Computed values

formula & space group & functional & ρ_calc [g/cm³] & avg. NN distance r_NN [Å] & lattice parameter a [Å] & unit-cell edge length b [Å] & lattice parameter c [Å] & average distance between Se and its 6 nearest neighbours [Å] \\
\hline
SrPb4Se4S & Immm & HSE06 & 7.218 & 3.057 & 4.352 & 6.139 & 21.77 & 3.085 \\